First-principles data

r2SCAN meta-GGA run on tetragonal (P42/nmc) Hf0.5Zr0.5O2 with La on 3.12% of the cation sites, Sc on 3.12% of the cation sites and compensating vacancies on 1.56% of the O sites, stress-free, one quasi-random Hf15Zr15LaScO63 cell (remark: not checked against measurements; the tetragonal cell is distorted, and is tetragonal only on average) finished: smallest pseudocubic lattice constant = 5.107 Å, intermediate axis length of the pseudocubic unit cell = 5.110 Å, longest pseudocubic lattice parameter = 5.215 Å
r2SCAN meta-GGA run on TaC [Fm-3m], F trapped at a vacancy of Ta, F next to 5 Ta and 7 C, host C displaced off the lattice sites (remark: rough, from a coarse k-mesh) finished: defect relaxation volume = 0.4 Å3
RPA+rSE@PBEsol//r²SCAN+rVV10 run on H₂O on hydroxylated bixbyite In₂O₃(111) with 3.4 bridging OH per nm², coverage 0.56 per nm², intact (remark: not checked against measurements) finished: adsorption energy (negative if bound) = -1.05 eV
DLPNO-CCSD(T)/CBS//B3LYP-D4 plus ωB97M-V/SMD solvation run on GeH(GeH₃)₂-H + HO₂⁻ reaction (aqueous Ge–H oxidation, Ge cluster model), 3 further explicit waters, etchant at 1 mol/L, one-step oxidation (remark: this method missed its lab check; B3LYP-D4 and ωB97M-V disagree, so the saddle may be misplaced; ωB97M-V's barriers for Ge and SiGe are far above those from measured etch rates) finished: Gibbs free energy of activation ΔG‡ at 25 °C for the greatest climb from the reactants or any previously reached minimum = 107.2 kJ/mol, log₁₀(k_TST/s⁻¹) per bond (25 °C, [etchant] = 1 M) = -6.0
rev-vdW-DF2 run on the reaction BC* → B* + C* on Al-terminated θ-CuAl2(001) (remark: this method missed its lab check; the saddle has no imaginary mode on a rigid slab; the barrier may be too low, as DFT didn't follow the whole path) finished: activation energy from the adsorbed reactant = 1.80 eV
ωB97M-V/C-PCM//B3LYP-D4 run on Ge wet-etch step modeled by Ge-Ge cleavage of the Ge(OH)₃-GeH₃ cluster with HF in water, 3 further explicit waters, etchant at 1 mol/L, associative path (remark: this method missed its lab check; in ωB97M-V/SMD it lies below a neighboring minimum, so is no barrier from that side) finished: ΔG‡(TS1) vs. separated reactants (Ge–F formation + H transfer, 25 °C) = 37.2 kJ/mol, ΔG(separated reactants → TS2) for Ge–Ge bond cleavage at 25 °C = 155.3 kJ/mol, Gibbs free energy change at 25 °C from the isolated reactants to the third transition state (transfer of hydrogen) = 143.5 kJ/mol
rev-vdW-DF2 run on acac-release step SiH₃OC(CH₃)(CHC(CH₃)(O))* ⟶ acac* + SiH₃* at the Cu(111) surface, acac: acetylacetonate (remark: it probably has a faster way to split) finished: O-Si bond length in the transition state (breaking bond) = 2.44 Å, modulus of the imaginary harmonic frequency of the transition structure on a rigid slab = 142 1/cm, Bader charge on the adsorbate in the transition state (net) = -0.40 e, ZPE correction to E_a,fwd = -0.02 eV
ωB97M-V//ωB97X-D3(BJ) run on the gas-phase dissociation TeOBr⁺ → TeBr⁺ + O (remark: not checked against measurements) finished: dissociation energy at 0 K = 3.03 eV
r²SCAN on r²SCAN+rVV10 geometries run on bare alpha-Al₂O₃ (0001), Cl atom (bonded to Si; one of 3 alike) of intact adsorbed SiCl4, coverage 0.73 per nm² (remark: at best metastable, as a reacted form is lower) finished: Bader effective charge of chlorine in the ground state = -0.71 e, net Bader charge of the core-ionized chlorine atom, core-hole charge included = 0.03 e, gain in QTAIM electron population of the adsorbate due to the core hole (exaggerates the charge transfer) = 0.07, highest minus lowest initial-state Cl 2p3/2 core-level shift (CLS) among like atoms = 0.09 eV
r²SCAN-D4//ωB97X-D3(BJ) run on gaseous ReOF5, name: pentafluorooxorhenium (remark: not checked against measurements) finished: vertical ionization potential = 13.79 eV, adiabatic ionisation energy = 12.94 eV, vertical electron affinity (VEA) = 3.61 eV, adiabatic EA = 4.04 eV, vertical detachment energy of the anion = 4.38 eV
RPBE + Boltzmann transport run on N1 Re3 [P6̄m2, #187] (remark: the same calculation in r2SCAN missed its lab check) finished: ρ_ph along the a axis at 373 K = 24.0 μΩ-cm, ρ_c(373 K), phonon-limited = 15.1 μΩ-cm, directionally averaged electron-phonon resistivity at 373 K = 20.1 μΩ-cm
HSE06 hybrid DFT run on beta-silicon nitride [P6₃/m, #176], Zn_Si defect, charge 0, spin 1, about Cs symmetry, nucleus: N with 3 Si at 1.73 to 1.76 Å, 2.84 Å from the atom with the most spin, mean of 2 alike finished: N_p↑ − N_p↓ in the atom's PAW sphere = 0.055 electrons
LAK run on Cu1 Ti2 [I4/mmm, #139], r2SCAN structure finished: ρ₀λ product along a (constant mean free path approximation) = 15.5 ×10⁻¹⁶ Ω m², product of bulk resistivity and electron mean free path for current along c, with constant mean free path = 27.8 ×10⁻¹⁶ Ω m², resistivity-mean free path product ρλ in the constant-λ approximation (from the orientationally averaged conductivity) = 18.2 ×10⁻¹⁶ Ω m²
LC-ωPBE-D3(BJ)/SMD//B3LYP-D4 run on HF-induced splitting of Si(NH₂)₃-NHSi(CH₃)₃ (SiCN model cluster) at its Si–N bond with H₃O⁺ as co-reactant under aqueous conditions, 3 further explicit waters, etchant at 1 mol/L, its parts already together, associative path (remark: this method missed its lab check; probably overstates the barrier, as another protonated group would leave first; ωB97M-V's Si-N barriers are far below those from measured etch rates) finished: Gibbs free energy of activation ΔG‡ at 25 °C for the greatest climb from the reactants or any previously reached minimum = 56.3 kJ/mol, log10 k (Eyring, per bond, k in s⁻¹, 25 °C, 1 M preassociated etchant) = 2.9
B2GP-PLYP-D3(BJ)//ωB97X-D3(BJ) run on gaseous GeH2I2, name: diiodogermane (remark: not checked against measurements) finished: adiabatic ionization energy (rearranged cation) = 9.10 eV, adiabatic EA = 1.50 eV
r²SCAN-D4//ωB97X-D3(BJ) run on vapor-phase TaCl₅(PH₃) splitting into neutral TaCl₅ and PH₃ fragments (remark: not checked against measurements) finished: 0 K bond dissociation energy = 0.59 eV